Computed values

Calculations on the polar Pca2₁ phase of HfO2 with 3.12 cat.% Ca and compensating vacancies on 1.56% of O sites ((001) film with εxx = εyy = -1% in the film plane, one Hf31CaO63 SQS supercell, homogeneous reversal, former spacer layers carrying the polarization afterwards and former polar layers acting as spacers) with DFT-PBEsol (remark: the same calculation in r2SCAN+rVV10 missed its lab check; real films switch at far lower fields) yield an intrinsic Ec from the steepest slope of the path (forward) of 14.3 MV/cm and an ideal coercive field from the steepest point of the switching energy profile, backward of 13.6 MV/cm.
With DFT (r2SCAN), we obtain for decohesion between adjacent (100) planes in tetragonal TaAl3 (tantalum trialuminide) (space group I4/mmm) (D022 structure, cut between atomic planes 1.92 Å apart, with Ta and Al outermost on both sides) a rigid decohesion energy at an opening of 0.15 Å of 0.117 J/m2, a rigid decohesion energy at an opening of 0.3 Å of 0.417 J/m2, a rigid decohesion energy at an opening of 0.45 Å of 0.831 J/m2, a rigid decohesion energy at an opening of 0.6 Å of 1.300 J/m2, a rigid decohesion energy at an opening of 0.65 Å of 1.461 J/m2 and a rigid decohesion energy at an opening of 0.8 Å of 1.936 J/m2.
With optB88-vdW//rev-vdW-DF2, we obtain for SiBr2I2* decomposition to SiBrI2* + Br* on the Si termination of C49-TiSi2(021) in the a < c < b cell setting (remark: the same calculation in rev-vdW-DF2 missed its lab check; the path may rise further; only an estimate, as no saddle converged; the top lies below the separated reactants or products) an activation barrier relative to the adsorbed reactant of -0.04 eV and a transition-state energy relative to the gas-phase reactant of -0.73 eV.
Calculations on the reaction MoCl5 → MoCl5* (between the inhibitors) at a full inhibitor layer of trimethoxy(propyl)silane (bound by Si(nPr)(OMe)3 → SiC6H15O3* + ½ H2; 1.8 per nm²) on pristine Pt(111) (1.67 nm² periodic slab model) with r²SCAN+rVV10 (remark: not checked against measurements; the inhibitors move aside, over an unknown barrier; the top may be a constrained point on the way into the layer) yield a transition-state level, with the zero of energy at the separated reactants of -1.30 eV.